DFT-PBEsol predicts that RaFe2Bi2 (I4/mmm) has a crystallographic density D_x of 9.892 g/cc, a mean distance to the closest neighbouring atom of 2.874 Å, a cell length a of 3.871 Å, a unit-cell parameter c of 16.93 Å and a mean Fe-site bond distance (CN = 4) of 2.687 Å.
DFT-r2SCAN gives NiTi4Hf2Sb (Pm) a crystallographic density D_x of 8.608 g/cc, a mean distance to the closest neighbouring atom of 2.583 Å, a cell length a of 5.186 Å, a lattice constant b of 5.163 Å, a unit-cell parameter c of 5.251 Å and a β (conventional cell) of 90.30 °.
DFT-HSE06 predicts that scandium orthoaluminate (ScAlO3) (R-3c) has a crystallographic density D_x of 4.229 g/cc, a mean distance to the closest neighbouring atom of 1.911 Å, a cell length a of 5.118 Å, a unit-cell parameter c of 12.46 Å and a mean Sc-site bond distance (CN = 12) of 2.581 Å. Experiment gives ScAlO3 (perovskite, Pnma) a density of 4.28 g/cm³.
DFT-PBEsol predicts that Cd6SSe2Te3 (Pm) has a crystallographic density D_x of 5.671 g/cc, a mean distance to the closest neighbouring atom of 2.645 Å, a cell length a of 7.639 Å, a lattice constant b of 4.424 Å, a unit-cell parameter c of 10.81 Å and a β (conventional cell) of 90.30 °.
DFT-r2SCAN predicts that AlCoRuZr (F-43m) has a crystallographic density D_x of 7.946 g/cc, a mean distance to the closest neighbouring atom of 2.663 Å, a cell length a of 6.150 Å and a mean Al-site bond distance (CN = 8) of 2.663 Å.
DFT-PBEsol predicts that GaPd8Ru2 (C2/m) has a crystallographic density D_x of 11.91 g/cc, a mean distance to the closest neighbouring atom of 2.652 Å, a cell length a of 13.93 Å, a lattice constant b of 3.830 Å, a unit-cell parameter c of 6.057 Å and a β (conventional cell) of 104.2 °.
DFT-PBEsol gives Pb4STe3 (R3m) a crystallographic density D_x of 7.977 g/cc, a mean distance to the closest neighbouring atom of 2.972 Å, a cell length a of 8.978 Å, a unit-cell parameter c of 11.13 Å and a d_avg (Pb site to first-shell neighbours) of 3.051 Å.
DFT-HSE06 gives InSbTe2 (C2/m) a crystallographic density D_x of 5.439 g/cc, a mean distance to the closest neighbouring atom of 2.861 Å, a cell length a of 18.69 Å, a lattice constant b of 4.259 Å, a unit-cell parameter c of 7.555 Å and a β (conventional cell) of 93.05 °.